A platinum-on-gallium substitution in gallium nitride (charge 0, spin 3/2, about C3v symmetry, nucleus: Ga with 4 N at 1.93 to 1.95 Å, 3.2 Å from the atom with the most spin, mean of 3 alike) was studied in PBEsol on HSE06 geometries (remark: the sign means little, as η is near 1), where its e²qQ/h for ⁶⁹Ga equals 4.83 MHz.

Within PBEsol on HSE06 geometries, zinc on the gallium site complexed with an aluminum-on-gallium substitution in monoclinic IGZO (P2/m) (Ga and Zn ordered in rows, charge 0, spin 1/2, about Cs symmetry, nucleus: Ga with 5 O at 1.88 to 2.19 Å, 4.06 Å from the atom with the most spin, mean of 2 alike) is found to have an e²qQ/h for ⁶⁹Ga of 10.3 MHz and a Voronoi atomic spin population ρ of 0.000 electrons.

C on O's site in β-Ga2O3 (C2/m) (charge +1, spin 1/2, on the O site with 3 Ga at a mean 1.87 Å, about Cs symmetry, nucleus: Ga with 5 O at 1.90 to 2.07 Å, 2.99 Å from the atom with the most spin) was studied in HSE06 (remark: this charge is never the stable one), where its e²qQ/h for ⁶⁹Ga equals 24.4 MHz, its nuclear quadrupole coupling asymmetry η equals 0.44, its Voronoi atomic spin population ρ equals 0.005 electrons, its local s-channel spin population (PAW-sphere projection) equals 0.002 electrons, its spin-up minus spin-down p occupation in the atom's PAW sphere equals 0.002 electrons and its integrated d spin density inside the atomic PAW sphere equals 0.001 electrons.